a learned potential, on slabs that it relaxed and DFT didn't run on CaTm2HfS6 (space group R3) finished: mean surface energy of the equilibrium shape, from slabs that a learned potential relaxed and DFT didn't = 0.80 J/m², share of the equilibrium shape on its main form of face, from slabs that a learned potential relaxed and DFT didn't = 50 %, flatness of the equilibrium shape, from slabs that a learned potential relaxed and DFT didn't = 1.22, elongation of the equilibrium shape, from slabs that a learned potential relaxed and DFT didn't = 1, sphericity of the equilibrium shape, from slabs that a learned potential relaxed and DFT didn't = 0.91
a learned potential, on slabs that it relaxed and DFT didn't run on Y2Ni2Br (space group P63/mmc) finished: mean surface energy of the equilibrium shape, from slabs that a learned potential relaxed and DFT didn't = 0.77 J/m², share of the equilibrium shape on its main form of face, from slabs that a learned potential relaxed and DFT didn't = 53 %, flatness of the equilibrium shape, from slabs that a learned potential relaxed and DFT didn't = 2.55, elongation of the equilibrium shape, from slabs that a learned potential relaxed and DFT didn't = 1, sphericity of the equilibrium shape, from slabs that a learned potential relaxed and DFT didn't = 0.81
a learned potential, on slabs that it relaxed and DFT didn't run on kyawthuite (bismuth antimonate) (space group C2/c) finished: mean surface energy of the equilibrium shape, from slabs that a learned potential relaxed and DFT didn't = 1.02 J/m², share of the equilibrium shape on its main form of face, from slabs that a learned potential relaxed and DFT didn't = 41 %, flatness of the equilibrium shape, from slabs that a learned potential relaxed and DFT didn't = 1.1, elongation of the equilibrium shape, from slabs that a learned potential relaxed and DFT didn't = 1.04, sphericity of the equilibrium shape, from slabs that a learned potential relaxed and DFT didn't = 0.87
a learned potential, on slabs that it relaxed and DFT didn't run on praseodymium pentaphosphide (PrP5) (space group P21/m) finished: mean surface energy of the equilibrium shape, from slabs that a learned potential relaxed and DFT didn't = 0.96 J/m², share of the equilibrium shape on its main form of face, from slabs that a learned potential relaxed and DFT didn't = 23 %, flatness of the equilibrium shape, from slabs that a learned potential relaxed and DFT didn't = 1.27, elongation of the equilibrium shape, from slabs that a learned potential relaxed and DFT didn't = 1.07, sphericity of the equilibrium shape, from slabs that a learned potential relaxed and DFT didn't = 0.94
a learned potential, on slabs that it relaxed and DFT didn't run on Sc2HCl (space group P3m1), face: (0 0 1) finished: mean surface energy of the equilibrium shape, from slabs that a learned potential relaxed and DFT didn't = 0.58 J/m², share of the equilibrium shape on its main form of face, from slabs that a learned potential relaxed and DFT didn't = 55 %, flatness of the equilibrium shape, from slabs that a learned potential relaxed and DFT didn't = 3.33, elongation of the equilibrium shape, from slabs that a learned potential relaxed and DFT didn't = 1, sphericity of the equilibrium shape, from slabs that a learned potential relaxed and DFT didn't = 0.75, share of the equilibrium shape on {001}, from slabs that a learned potential relaxed and DFT didn't = 55 %
a learned potential, on slabs that it relaxed and DFT didn't run on Cd4TeS3 (space group P-43m) finished: mean surface energy of the equilibrium shape, from slabs that a learned potential relaxed and DFT didn't = 0.48 J/m², share of the equilibrium shape on its main form of face, from slabs that a learned potential relaxed and DFT didn't = 96 %, flatness of the equilibrium shape, from slabs that a learned potential relaxed and DFT didn't = 1, elongation of the equilibrium shape, from slabs that a learned potential relaxed and DFT didn't = 1, sphericity of the equilibrium shape, from slabs that a learned potential relaxed and DFT didn't = 0.92
a learned potential, on slabs that it relaxed and DFT didn't run on rutile iron(II) fluoride finished: mean surface energy of the equilibrium shape, from slabs that a learned potential relaxed and DFT didn't = 0.73 J/m², share of the equilibrium shape on its main form of face, from slabs that a learned potential relaxed and DFT didn't = 46 %, flatness of the equilibrium shape, from slabs that a learned potential relaxed and DFT didn't = 1.15, elongation of the equilibrium shape, from slabs that a learned potential relaxed and DFT didn't = 1, sphericity of the equilibrium shape, from slabs that a learned potential relaxed and DFT didn't = 0.95
a learned potential, on slabs that it relaxed and DFT didn't run on Ni7Cd2B7 (space group Imma) finished: mean surface energy of the equilibrium shape, from slabs that a learned potential relaxed and DFT didn't = 1.32 J/m², share of the equilibrium shape on its main form of face, from slabs that a learned potential relaxed and DFT didn't = 49 %, flatness of the equilibrium shape, from slabs that a learned potential relaxed and DFT didn't = 1.98, elongation of the equilibrium shape, from slabs that a learned potential relaxed and DFT didn't = 1.08, sphericity of the equilibrium shape, from slabs that a learned potential relaxed and DFT didn't = 0.82
a learned potential, on slabs that it relaxed and DFT didn't run on La2Ga3 (space group Cmcm) finished: mean surface energy of the equilibrium shape, from slabs that a learned potential relaxed and DFT didn't = 0.99 J/m², share of the equilibrium shape on its main form of face, from slabs that a learned potential relaxed and DFT didn't = 47 %, flatness of the equilibrium shape, from slabs that a learned potential relaxed and DFT didn't = 1.54, elongation of the equilibrium shape, from slabs that a learned potential relaxed and DFT didn't = 1, sphericity of the equilibrium shape, from slabs that a learned potential relaxed and DFT didn't = 0.88
a learned potential, on slabs that it relaxed and DFT didn't run on K2NiF4-type K2MgF4 finished: mean surface energy of the equilibrium shape, from slabs that a learned potential relaxed and DFT didn't = 0.40 J/m², share of the equilibrium shape on its main form of face, from slabs that a learned potential relaxed and DFT didn't = 51 %, flatness of the equilibrium shape, from slabs that a learned potential relaxed and DFT didn't = 1.89, elongation of the equilibrium shape, from slabs that a learned potential relaxed and DFT didn't = 1, sphericity of the equilibrium shape, from slabs that a learned potential relaxed and DFT didn't = 0.80
a learned potential, on slabs that it relaxed and DFT didn't run on PrNi2P2 (space group I4/mmm) finished: mean surface energy of the equilibrium shape, from slabs that a learned potential relaxed and DFT didn't = 1.44 J/m², share of the equilibrium shape on its main form of face, from slabs that a learned potential relaxed and DFT didn't = 56 %, flatness of the equilibrium shape, from slabs that a learned potential relaxed and DFT didn't = 1.34, elongation of the equilibrium shape, from slabs that a learned potential relaxed and DFT didn't = 1, sphericity of the equilibrium shape, from slabs that a learned potential relaxed and DFT didn't = 0.92
a learned potential, on slabs that it relaxed and DFT didn't run on EuOs2Si2 (space group I4/mmm), face: (0 0 1) finished: mean surface energy of the equilibrium shape, from slabs that a learned potential relaxed and DFT didn't = 2.10 J/m², share of the equilibrium shape on its main form of face, from slabs that a learned potential relaxed and DFT didn't = 25 %, flatness of the equilibrium shape, from slabs that a learned potential relaxed and DFT didn't = 1.55, elongation of the equilibrium shape, from slabs that a learned potential relaxed and DFT didn't = 1, sphericity of the equilibrium shape, from slabs that a learned potential relaxed and DFT didn't = 0.94, share of the equilibrium shape on {001}, from slabs that a learned potential relaxed and DFT didn't = 19 %